Computed values

At the vdW-DF-cx level, a neutral Sb vacancy in AuTi4SbN2 [P-6m2, hexagonal] (32-atom cell, from the pure elements) (remark: doubtful: it includes the strain energy of another functional's geometry) shows an E_f of 0.77 eV. At the MS1 level, a neutral S vacancy (site 6 of 9) in TiSn4S9Se [P1] (30-atom cell, from the pure elements) (remark: doubtful: it includes the strain energy of another functional's geometry) shows an E_f of 1.63 eV. According to SCAN, neutral interstitial Ca in ThCaI6 [R-3, rhombohedral] (32-atom cell, from the pure elements) (remark: doubtful: it includes the strain energy of another functional's geometry) has an E_f of -0.48 eV. At the DFT (PBEsol) level, a neutral Ta-on-Mo antisite (next to 5 Ge and 4 Si) in TaMo3Si2Ge6 [Pm] (24-atom cell, from the pure elements) shows an E_f of 0.22 eV. According to r2SCAN+SOC, a neutral Se vacancy (next to 3 Hf) in a sheet of Hf2TaSe6 (27-atom cell, from the pure elements) (remark: doubtful: it includes the strain energy of another functional's geometry) has an E_f of 3.19 eV. According to vdW-DF2, neutral Ni on the Ir site (next to 12 Ir) in NiIr3 [P-6m2, hexagonal] (36-atom cell, Ir-rich) (remark: doubtful: it includes the strain energy of another functional's geometry) has an E_f of -1.70 eV. At the HSE06 hybrid DFT level, a neutral Al vacancy in Ca4Cu3Al [Pmm2] (32-atom cell, from the pure elements) (remark: doubtful: it includes the strain energy of another functional's geometry) shows an E_f of 0.59 eV. At the AM05 level, a neutral La vacancy in SnNi2La2 [P4/mbm, tetragonal] (30-atom cell, from the pure elements) (remark: doubtful: it includes the strain energy of another functional's geometry) shows an E_f of 3.82 eV.